Simulation summary

## MgO (space group P42/mnm), (100) slab, 5.6 Å slab
rigid-ion Morse (force field) results
surface formation energy: 0.91 J/m2
measured: MgO (Fm-3m): surface energy 1.15 J/m² (single crystal, (100) face, 298 K, in air, cleavage)

## bcc Fe, (110) slab, 13.8 Å slab
GGA-PBE results
remark: doubtful: it includes the strain energy of another functional's geometry
surface formation energy: 2.66 J/m2
measured: Fe (bcc, Im-3m): mean surface energy 2.1 J/m²

## MnGeO3 (space group R3c), neutral Mn vacancy (V_Mn), 40-atom simulation cell
GGA-PBE results
total spin moment m_s of the cell: 2.926 μB
largest local magnetic moment (spin contribution): 3.937 μB

## Fe2CoNi (space group P4/mmm), (110) surface, 8.1 Å film
GGA-PBE results
remark: doubtful: the cells may differ in a second way, such as a distortion that only some of them made, so their differences needn't come from the stated change
magnetic moment per atom: 1.97 Bohr magnetons per atom

## NaCr2S4 (space group P2/m), (110) slab, 6.0 Å slab
GGA-PBE results
E_vac − E_F: 4.82 eV

## Nb2CSn MAX phase, Pb-on-Sn substitution (Pb_Sn), 1 of 8 replaced
GGA-PBEsol results
cell parameter a: 3.236 Å
unit-cell edge length c: 13.78 Å
avg. dopant–NN distance (12 neighbors): 3.115 Å
relative change in volume per atom: 0.522 %

## Al5InP2As3Sb (space group P1)
r²SCAN results
formation enthalpy: -0.54 eV atom⁻¹

## LaRu3Si2 (space group P6/mmm)
r²SCAN results
electronic DOS in a window of about ±0.4 eV centered on the Fermi energy: 0.784 states/eV per atom